According to r²SCAN, V4CrTe4 (vanadium chromium telluride) (space group No. 87) has an enthalpy of formation of -0.34 eV/atom.
According to GGA-PBEsol, the Ni-W compound NiW3 (space group No. 225) has an enthalpy of formation of 0.26 eV/atom.
According to MACE-MPA-0 (machine-learned potential), Co6Mn5Fe (space group C2/m) has an enthalpy of formation of 0.03 eV/atom.
According to LDA, In4GaAlN6 (indium gallium aluminum nitride) (space group No. 143) (remark: doubtful: it includes the strain energy of another functional's geometry) has an enthalpy of formation of -0.48 eV/atom.
At the GGA-PBEsol level, KCu2PSe4 (space group No. 23) shows an enthalpy of formation of -0.32 eV/atom.
At the PET-OMAD-S (machine-learned potential) level, Nb4MgC2As (space group P-6m2) shows an enthalpy of formation of -0.53 eV/atom.
According to HSE, Sb4AlN3As2 (space group No. 8) (remark: doubtful: it includes the strain energy of another functional's geometry) has an enthalpy of formation of 0.20 eV/atom.
According to r²SCAN, the Mo-Ni compound MoNi8 (space group No. 139) (remark: doubtful: it includes the strain energy of another functional's geometry) has an enthalpy of formation of 0.00 eV/atom.
According to MACE-MPA-0 (machine-learned potential), MgHf2N (magnesium hafnium nitride) (space group No. 160) has an enthalpy of formation of -0.86 eV/atom.
At the LDA level, Ga4P3Bi (space group No. 121) shows an enthalpy of formation of -0.23 eV/atom.
According to SOGGA, the Cr-Sn compound Cr7Sn (space group No. 139) (remark: doubtful: it includes the strain energy of another functional's geometry) has an enthalpy of formation of 0.13 eV/atom.
At the PET-MAD-S 1.6 (machine-learned potential) level, In3LaAs2 (indium lanthanum arsenide) (space group No. 164) shows an enthalpy of formation of -0.45 eV/atom.
According to HSE, the Co-Ni-In compound CoNi5In2 (space group No. 139) (remark: doubtful: it relaxed to a cell whose proportions differ from the given one's by over 8%) has an enthalpy of formation of -0.10 eV/atom.
At the OFR2 level, InGaAs2 (space group Fd-3m) (remark: doubtful: it includes the strain energy of another functional's geometry) shows an enthalpy of formation of -0.08 eV/atom.
At the GGA-PBEsol level, In2B3AsSb4 (space group No. 160) shows an enthalpy of formation of 0.37 eV/atom.
According to RPA@r2SCAN, AgInSb (space group R3m) has an enthalpy of formation of 0.14 eV/atom.
At the LDA level, C7H5N3O6 (space group No. 2) (remark: doubtful: it includes the strain energy of another functional's geometry) shows an enthalpy of formation of -0.27 eV/atom.
According to r2SCAN-L, PICl6 (space group No. 113) (remark: doubtful: it includes the strain energy of another functional's geometry) has an enthalpy of formation of -0.63 eV/atom.
At the SevenNet-l3i5 (machine-learned potential) level, Ti2VCr2N5 (space group R3m) shows an enthalpy of formation of -1.06 eV/atom.
At the GGA-PBEsol level, Y3Mn4Ge4 (yttrium manganese germanide) (space group No. 71) shows an enthalpy of formation of -0.50 eV/atom.
At the HSE level, the Ta-Pd compound TaPd2 (space group No. 71) shows an enthalpy of formation of -0.58 eV/atom.
At the r2SCAN+rVV10 level, Sr4O2TeSe (space group No. 38) (remark: doubtful: it includes the strain energy of another functional's geometry) shows an enthalpy of formation of -2.52 eV/atom.
At the MACE-MPA-0 (machine-learned potential) level, HfZr2CrC4 (hafnium zirconium chromium carbide) (space group No. 2) (chemically ordered, P-1) shows an enthalpy of formation of -0.55 eV/atom.
According to HSE, Ni6AlGaSi4 (nickel aluminum gallium silicide) (space group No. 191) has an enthalpy of formation of -0.52 eV/atom.